Computed values

Task: estimate the vdW-DF3-opt2 result for Ga(NH2)F2 in Pnma.
Answer: ΔHf -1.50 eV atom⁻¹

Q: What does r2SCAN give for Ca6Mg23 in Fm-3m?
A: The ΔHf is -0.07 eV atom⁻¹.